{"compound": "In3Zn2Ba8", "space_group": "P2/m", "method": "DFT (r2SCAN)", "Ba 5d contribution to N(EF) in states per eV per Ba atom": 0.62, "Zn 3d contribution to N(EF) in states per eV per Zn atom": 0.004, "In 5s contribution to N(EF) in states per eV per In atom": 0.037, "In 5p contribution to N(EF) in states per eV per In atom": 0.66}
{"compound": "V2Cs4O3S4", "space_group": "Pnma", "method": "hybrid DFT (HSE06)", "computed band gap [eV]": 2.80}